First-principles data

| crystal | space group | method | calculated band gap E$_g$ [eV] |
|---|---|---|---|
| hexagonal H$_4$PF | P6$_3$mc, #186 | HSE06@PBE | 7.2 |